Computed values

r2SCAN+rVV10 gives the reaction Ga* + 3 F* + 2 Al(CH3)3(g) → Ga vacancy + GaF(CH3)2(g) + 2 AlF(CH3)2(g) at a top Ga atom (originally bonded to 6 F) on GaF3(01-12) (6-fold coordinated site) (A = 2.01 nm² per surface cell) (remark: this method missed its lab check on which materials etch) an overall reaction energy per atom removed of 1.95 eV.
ωB97M-V//r2SCAN+rVV10 gives the reaction Hf* + 4 F* + HI(g) → Hf vacancy + HfF3I(g) + HF(g) at a top Hf atom (originally bonded to 5 F and 1 O) on a-HfO2 with 6.7 F/nm² (A = 1.19 nm² per surface cell) (remark: r2SCAN+rVV10 missed its lab check on which materials etch; one patch of a glass that a learned potential made; the surface is metastable, as it has a lower form) an overall reaction energy per atom removed of 4.81 eV.
HSE06-D3(BJ)//r2SCAN+rVV10 predicts that the reaction Hf* + 4 F* + 2 HBr(g) → Hf vacancy + HfF2Br2(g) + 2 HF(g) at a top Hf atom (originally bonded to already come out onto the surface, 6.3 Å from its site, and has 6 F) on fluorinated monoclinic HfO2(-111), with 18.3 F per nm² (in a rebuilt form of the surface, 1.31 nm² cell) (remark: r2SCAN+rVV10 missed its lab check on which materials etch; the surface has many rebuilt forms, and lower ones may exist; the surface is metastable, as it has a lower form) has an overall reaction energy per atom removed of 2.86 eV.
HSE06-D3(BJ)//r2SCAN+rVV10 predicts that the reaction Ca* + 2 F* + Al(CH3)3(g) → Ca vacancy + CaF(CH3)(g) + AlF(CH3)2(g) at a top Ca atom (originally bonded to 7 F) on CaF2 (111) surface (A = 1.52 nm² per surface cell) (remark: r2SCAN+rVV10 missed its lab check on which materials etch) has an overall reaction energy per atom removed of 7.05 eV.
RPBE//r2SCAN+rVV10 predicts that the reaction Sc* + 3 F* + SiI4(g) → Sc vacancy + ScF2I(g) + SiFI3(g) at a top Sc atom (originally bonded to 5 F) on 5-coordinated surface site of ScF3 (100) (A = 1.62 nm² per surface cell) (remark: r2SCAN+rVV10 missed its lab check on which materials etch; the vacancy's form may be peculiar to r2SCAN+rVV10) has an overall reaction energy per atom removed of 4.36 eV.
RPBE//r2SCAN+rVV10 predicts that the reaction La* + 3 F* + 2 Zn(C2H5)2(g) → La vacancy + LaF(C2H5)2(g) + 2 ZnF(C2H5)(g) at a top La atom (originally bonded to 9 F) on LaF3 (0001) surface (A = 1.33 nm² per surface cell) (remark: r2SCAN+rVV10 missed its lab check on which materials etch) has an overall reaction energy per atom removed of 6.10 eV.
RPBE//r2SCAN+rVV10 gives the etch reaction 1/2 Al2O3(s) + 3 Hhfac(g) → Al(hfac)3(g) + 1.5 H2O(g) of periodic bulk crystal of Al2O3 [R-3c] (remark: only r2SCAN+rVV10 has a lab check's verdict) an overall reaction energy per atom removed of -0.61 eV.
HSE06-D3(BJ)//r2SCAN+rVV10 predicts that the reaction Cu* + 2 Hhfac(g) → Cu vacancy holding 2 H + Cu(hfac)2(g) at a top Cu atom (originally bonded to 3 O) on bare (111) facet of CuO (A = 1.39 nm² per surface cell) (remark: r2SCAN+rVV10 missed its lab check on which materials etch; another spin state is close in energy; r2SCAN+rVV10 distorts this crystal's cell) has an overall reaction energy per atom removed of -0.87 eV.
r2SCAN+rVV10 gives the etch reaction HfF4(s) + 2 HNMe2(g) → HfF2(NMe2)2(g) + 2 HF(g) of periodic bulk crystal of HfF4 [C2/c] an overall reaction energy per atom removed of 4.98 eV.
rev-vdW-DF2//r2SCAN+rVV10 predicts that the reaction Hf* + 4 F* + SiCl4(g) → HfF3Cl(g) + SiFCl3(g) at the added Hf atom (originally bonded to 6 F) on HfF4(100) slab with one more HfF4 unit (A = 1.52 nm² per surface cell) (remark: r2SCAN+rVV10 missed its lab check on which materials etch) has an overall reaction energy per atom removed of 1.11 eV.
rev-vdW-DF2//r2SCAN+rVV10 predicts that the etch reaction MgF2(s) + 2 Hhfac(g) → Mg(hfac)2(g) + 2 HF(g) of periodic bulk crystal of MgF2 [P42/mnm] (remark: only r2SCAN+rVV10 has a lab check's verdict) has an overall reaction energy per atom removed of 2.18 eV.
HSE06-D3(BJ)//r2SCAN+rVV10 predicts that the reaction Al* + 3 F* + pyridine(g) → Al vacancy + AlF3(py)(g) (py = pyridine) at a top Al atom (originally bonded to 5 F) on α-AlF3(11-20) (1.39 nm² cell) (remark: not checked against measurements) has an overall reaction energy per atom removed of 1.97 eV.
ωB97M-V//r2SCAN+rVV10 gives the reaction Ga* + 3 F* + 2 H(Me2amd)(g) → Ga vacancy + GaF(Me2amd)2(g) + 2 HF(g) (Me2amd = N,N'-dimethylacetamidinate) at a top Ga atom (originally bonded to 3 F and 2 O) on fluorinated beta-Ga2O3(010), 11.6 F/nm² (A = 1.37 nm² per surface cell) (remark: r2SCAN+rVV10 missed its lab check on which materials etch; the surface is metastable, as it has a lower form) an overall reaction energy per atom removed of 4.46 eV.
ωB97M-V//r2SCAN+rVV10 gives the reaction Co* + 2 Cl* + H2(g) → Co vacancy + CoHCl(g) + HCl(g) at a top Co atom (originally bonded to 5 Cl) on CoCl2(10-14) (1.49 nm² cell) (remark: r2SCAN+rVV10 missed its lab check on which materials etch; a structure isn't fully relaxed) an overall reaction energy per atom removed of 4.68 eV.
HSE06-D3(BJ)//r2SCAN+rVV10 predicts that the reaction Cu* + 2 Cl* + HCOOH(g) → Cu vacancy + CuCl(HCOO)(g) + HCl(g) at a top Cu atom (originally bonded to 4 Cl) on CuCl2(001) (1.67 nm² cell) (remark: r2SCAN+rVV10 missed its lab check on which materials etch; a lower magnetic state may exist; its electronic state is in doubt) has an overall reaction energy per atom removed of 3.79 eV.
rev-vdW-DF2//r2SCAN+rVV10 predicts that the reaction Ni* + 2 Cl* + NH3(g) → Ni vacancy + NiCl(NH2)(g) + HCl(g) at a top Ni atom (originally bonded to 5 Cl) on NiCl2 (10-14) surface (A = 1.44 nm² per surface cell) (remark: r2SCAN+rVV10 missed its lab check on which materials etch; its electronic state is in doubt) has an overall reaction energy per atom removed of 3.64 eV.
RPBE//r2SCAN+rVV10 gives the etch reaction 1/2 In2O3(s) + 3 HCl(g) + TMEDA(g) → InCl3(TMEDA)(g) + 1.5 H2O(g) (TMEDA = tetramethylethylenediamine) of bulk In2O3 [Ia-3] (remark: only r2SCAN+rVV10 has a lab check's verdict; the last uptake includes an O atom's return to its site) an overall reaction energy per atom removed of -2.17 eV.
ωB97M-V//r2SCAN+rVV10 predicts that the reaction Zr* + 4 F* + HBr(g) → Zr vacancy + ZrF3Br(g) + HF(g) at a top Zr atom (originally bonded to 6 F) on ZrF4 (β polymorph), (100) surface (A = 1.54 nm² per surface cell) (remark: r2SCAN+rVV10 missed its lab check on which materials etch) has an overall reaction energy per atom removed of 3.70 eV.
RPBE//r2SCAN+rVV10 gives the reaction Zn* + 2 F* + NH3(g) → Zn vacancy + ZnF2(NH3)(g) at a top Zn atom (originally bonded to 5 F) on ZnF2 (110) surface (A = 1.65 nm² per surface cell) (remark: not checked against measurements) an overall reaction energy per atom removed of 1.16 eV.
RPBE//r2SCAN+rVV10 gives the reaction Mo* + 2 Hhfac(g) → Mo(hfac)2(g) + H2(g) at the added Mo atom (originally bonded to 4 Mo) on Mo(110) with one atom added on the surface (A = 1.75 nm² per surface cell) (remark: not checked against measurements; another spin state is close in energy) an overall reaction energy per atom removed of 0.58 eV.
HSE06-D3(BJ)//r2SCAN+rVV10 predicts that the reaction Y* + 3 F* + TMEDA(g) → Y vacancy + YF3(TMEDA)(g) (TMEDA = tetramethylethylenediamine) at a top Y atom (originally bonded to 8 F) on YF3(010) (1.66 nm² cell) (remark: not checked against measurements) has an overall reaction energy per atom removed of 3.76 eV.
ωB97M-V//r2SCAN+rVV10 predicts that the reaction Li* + F* + pyridine(g) → Li vacancy + LiF(py)(g) (py = pyridine) at a top Li atom (originally bonded to 5 F) on LiF (100) surface (A = 1.18 nm² per surface cell) (remark: not checked against measurements) has an overall reaction energy per atom removed of 3.11 eV.
r2SCAN+rVV10 predicts that the reaction Ti* + 4 Hacac(g) → Ti vacancy holding 4 H + Ti(acac)4(g) at a top Ti atom (originally bonded to 5 O) on bare rutile TiO2(110) (1.15 nm² cell) (remark: this method missed its lab check on which materials etch; sensitive to the slab's thickness) has an overall reaction energy per atom removed of -1.18 eV.
rev-vdW-DF2//r2SCAN+rVV10 gives the reaction Zn* + 2 F* + CH3COOH(g) → Zn vacancy + ZnF(CH3COO)(g) + HF(g) at a top Zn atom (originally bonded to 4 F and 1 O) on fluorinated (10-10) facet of wurtzite-phase ZnO carrying 11.9 F per square nanometre (A = 1.34 nm² per surface cell) (remark: r2SCAN+rVV10 missed its lab check on which materials etch; the surface is metastable, as it has a lower form) an overall reaction energy per atom removed of 2.08 eV.